DFT results

H4MnO2F2 [No. 12], cell parameters taken from H4CuO2F2 | DFT-HSE06 | computed E_gap: 4.52 eV
Rb2PdPtO4 [No. 5], C2 atomic arrangement | DFT-r2SCAN | computed E_gap: 0.00 eV
Mg2CdAs2O8 [No. 2] | MN12-SX | computed E_gap: 4.62 eV
CdF2 [Pnma], +2% biaxial strain in the (010) plane | DFT-PBEsol | computed E_gap: 2.68 eV [experiment: unstrained CdF2 (Fm-3m): band gap 8.0 eV (approximate)]
LiBa2RuO6 [No. 225] | N12 | computed E_gap: 0.00 eV
Li5MnPt6 [No. 71], alternating spin-up and spin-down (001) planes | DFT-PBEsol | computed E_gap: 0.00 eV
Sn3Pb5O8 [No. 107] | DFT-r2SCAN | computed E_gap: 1.14 eV
CsRbNaYCl6 [No. 216], (001)-plane biaxial strain: -0.8% | DFT-HSE06 | computed E_gap: 6.55 eV